{"compound": "single interstitial Sb atom in a-Ta2N", "system": "relaxed from the largest voids, mean over sites", "method": "RPBE on r2SCAN geometries", "remark": "the same calculation in r2SCAN missed its lab check; a learned potential made the glass; other atoms move most in some hops; the glass settled further at some sites; some hops don't start from their lowest state; single hops understate the barrier to diffusion", "migration barrier of the lowest-energy single hop, relative to its starting site [eV]": 1.96, "transition-state solution energy for the easiest hop, relative to bulk antimony [eV]": 2.50}
{"compound": "gaseous Nb(OEt)3", "system": "name: triethoxoniobium", "method": "PBE0-D3(BJ)//ωB97X-D3(BJ)", "remark": "not checked against measurements; the ion is at best metastable", "adiabatic electron affinity (AEA) [eV]": 0.11, "negative-ion vertical detachment energy [eV]": 0.30}
{"compound": "aqueous-phase Si–C scission by OH⁻ in the Si(OH)3-CH2CH2SiH3 cluster model of SiC or SiCO", "system": "3 further explicit waters, etchant at 1 mol/L, associative path", "method": "ωB97M-V/C-PCM//B3LYP-D4", "remark": "this method missed its lab check", "free energy of the pre-reaction complex with respect to the isolated reactants at 25 °C [kJ/mol]": -14.5, "Gibbs energy of activation Δ‡G for TS1 measured from the isolated reactants (formation of the Si-O bond, 25 °C) [kJ/mol]": 47.4, "relative Gibbs energy of the intermediate adduct (25 °C, separated reactants taken as zero) [kJ/mol]": 29.2, "ΔG(isolated reactants → transition state 2) for Si–C cleavage accompanied by H transfer at 25 °C [kJ/mol]": 121.2, "product-complex free energy at 25 °C, referenced to the free reactants [kJ/mol]": -103.9}
{"compound": "wurtzite zinc monoxide", "space_group": "No. 186", "system": "substitutional Si impurity at the Zn site complexed with a substitutional Li impurity at the Zn site (SiZn–LiZn), charge +1", "method": "r2SCAN meta-GGA", "avg. Bader charge (2 Zn sites, 3.6 Å from defect center) [e]": 1.27, "avg. Bader charge (2 Zn sites, 4.2 Å from defect center) [e]": 1.27, "avg. Bader charge (2 Zn sites, 4.3 Å from defect center) [e]": 1.28, "avg. Bader charge (2 Zn sites, 4.6 Å from defect center) [e]": 1.27}
{"compound": "wurtzite gallium mononitride", "system": "missing Ga atom complexed with a substitutional Ge impurity at the Ga site (VGa–GeGa), charge -2, atom: Ge with 4 N at 1.79 to 1.91 Å, part of the defect", "method": "PBEsol ΔSCF on r2SCAN geometries", "remark": "such values missed their lab check", "Ge 2p XPS chemical shift vs. Ge on the Ga site (q = +1) [eV]": -1.42}
{"compound": "amorphous InGaO_x (In/Ga = 1/1)", "system": "O atom (bonded to 1 In and 2 Ga; to 2 In and 2 Ga without the defect; 2.47 Å from the defect) at an O vacancy holding two H (charge 0; as two H on metals; the missing O was bonded to 1 In and 2 Ga; nearest metals Ga at 1.8 Å, In at 2.1 Å, Ga at 2.9 Å, Ga at 3.0 Å and Ga at 3.3 Å)", "method": "HSE06 on r2SCAN geometries", "remark": "such values missed their lab check; a learned potential made the glass; includes a lasting rearrangement of the glass", "oxygen-17 quadrupolar coupling C_Q [MHz]": 5.44}
{"compound": "(10-14)-oriented MnCl2 surface", "system": "reaction Mn(py)* + 2 Cl* → Mn vacancy + MnCl2(py)(g) (py = pyridine) at a top Mn atom (originally bonded to 5 Cl), 1.58 nm² cell", "method": "ωB97M-V//r2SCAN+rVV10", "remark": "not checked against measurements", "energy required for desorption of the etch product [eV]": 3.03}
{"compound": "reaction 2 Ru(tmm)(CO)3(g) + 3 SiH4(g) → Ru2Si3(s) + 4 C2H2(g) + 6 CO(g) + 8 H2(g)", "system": "tmm: trimethylenemethane", "method": "RPBE//rev-vdW-DF2", "remark": "this method missed its lab check, putting depositions too far uphill", "reaction energy from total electronic energies [eV]": 9.87, "ΔG_rxn (200 °C, each gas at 1 bar) [eV]": 0.19, "ΔG_rxn (300 °C, each gas at 1 bar) [eV]": -1.57, "ΔG_rxn (400 °C, each gas at 1 bar) [eV]": -3.35}
{"compound": "pristine α-Al2O3(0001)", "system": "N atom (bonded to H and 2 C) of intact adsorbed pyrrole, coverage 0.73 per nm²", "method": "r2SCAN+rVV10", "bond distance R(N–H) [Å]": 1.01, "length of the shortest nitrogen–carbon bond [Å]": 1.35, "max. N-C bond distance [Å]": 1.37, "vertical position with respect to the top non-H surface atom prior to adsorption [Å]": 2.5}
{"compound": "bixbyite diindium trioxide", "space_group": "No. 206", "system": "Zn interstitial (Zn_i), charge +2, no free-carrier scattering", "method": "PBEsol (partly with r2SCAN force constants) + T-matrix and Boltzmann transport", "remark": "the same calculation in r2SCAN missed its lab check on dopants that give free carriers; the defect's scattering is probably a little low", "phononic thermal conductivity at room temperature with 1 × 10¹⁷ defects per cubic centimeter [W/m-K]": 12.8, "κ_lat(300 K) at a defect concentration of 1×10¹⁸ cm⁻³ [W/m-K]": 12.7, "lattice heat conductivity for 1 × 10¹⁹ defects per cubic centimeter at room temperature [W/m-K]": 11.8, "κ_L at room temperature with 1 × 10²⁰ defects/cm³ [W/m-K]": 8.50}
{"compound": "the aqueous cleavage of the Si-O bond of Si(CH3)(OH)2-OH (a cluster model of a low-k organosilicate) by F⁻", "system": "3 further explicit waters, etchant at 1 mol/L, associative path", "method": "ωB97M-V/SMD//B3LYP-D4", "remark": "this method missed its lab check; the change with temperature is unreliable", "ΔG‡ at 80 °C (maximum rise in G from the reactants or any prior minimum) [kJ/mol]": 96.0, "log10 of the Eyring rate constant per bond (s⁻¹) at 80 °C and 1 M etchant": -1.3}
{"compound": "surface reaction NiCl2(ads) + Si(ads) → NiCl(ads) + SiCl(ads) on Ni-terminated δ-Ni2Si(100) in the b < a < c setting", "method": "harmonic transition-state theory on optB88-vdW//rev-vdW-DF2", "remark": "the same calculation in rev-vdW-DF2 missed its lab check on barriers; the surface itself rearranges; the saddle is only one stage's, and another may be higher; DFT didn't follow the whole path", "log10(k_f/s⁻¹) at 200 °C, per site at unit coverages": 10.0, "log10(k_f/s⁻¹) at 300 °C, per site at unit coverages": 10.5, "log10(k_f/s⁻¹) at 400 °C, per site at unit coverages": 10.8}